Simulation summary

- 3R-MoS2 (R3m, #160), platinum at the molybdenum position: r2SCAN+rVV10 (remark: this charge state isn't settled) Bader charge on Pt for defect charge state q = 0 0.24 e